Q: What does mBEEF give for MgPb3Se4 (P-43m)?
A: The hole conductivity effective mass (directional harmonic mean) is 0.568 mₑ.

Q: What does TASK give for CS2 (#136) (at 1.5 GPa) (remark: doubtful)?
A: The hole conductivity effective mass (directional harmonic mean) is 0.885 mₑ.

Task: estimate the DFT-LDA result for C9H7N5 (#2) (at 4.5 GPa) (remark: doubtful).
Answer: hole conductivity effective mass (directional harmonic mean) 2.228 mₑ

Q: What does r²SCAN+D3(BJ)-ATM give for C16H12N8Se2 (#2) (remark: doubtful)?
A: The hole conductivity effective mass (directional harmonic mean) is 4.279 mₑ.

Q: What does r²SCAN give for ZnB2SiO6 (#148) (remark: doubtful)?
A: The hole conductivity effective mass (directional harmonic mean) is 2.775 mₑ.

Q: What does SCAN+rVV10 give for Be2Si2P3Bi (#5)?
A: The hole conductivity effective mass (directional harmonic mean) is 0.310 mₑ.

Q: What does DFT-LDA give for Ba2SnI6 (R-3m) (on the lattice of Sr2SnI6) (remark: doubtful)?
A: The hole conductivity effective mass (directional harmonic mean) is 1.742 mₑ.

Q: What does HISS+SOC give for C7H5As (Pc) (remark: doubtful)?
A: The hole conductivity effective mass (directional harmonic mean) is 1.473 mₑ.